Simulation summary

Si, interstitial Sc, charge 0, spin 3/2, about Td symmetry; HSE (remark: the ground state is unsure; sensitive to the k-mesh); sum of Sc atomic spin populations 0.67 electrons; sum of Si atomic spin populations 2.33 electrons